formula & symmetry & case & method & remark & isotropic ²⁹Si hyperfine coupling a [MHz] & axial ²⁹Si hyperfine coupling b (A∥ = a + 2b) [MHz] \\
\hline
diamond cubic Si & Fd-3m & Te on Si's site, charge +1, spin 1/2, about Td symmetry, nucleus: Si with 4 Si at 2.36 Å, 4.49 Å from the atom with the most spin, mean of 6 alike & HSE06 & probably depends on the cell's size; sensitive to the k-mesh; the isotropic part lacks core polarization & -13.9 & 0.10 \\
zincblende SiGe & F$\bar{4}$3m & vacancy-hydrogen pair (V$_{Si}$–H$_{i}$), an ordered alloy, charge -2, spin 1/2, about Cs symmetry, nucleus: Si with 4 Ge at 2.40 to 2.43 Å, 4.47 Å from the atom with the most spin, mean of 2 alike & PBEsol on HSE06 geometries & rough, as it's sensitive to the k-mesh; the isotropic part lacks core polarization & -6.19 & -1.67 \\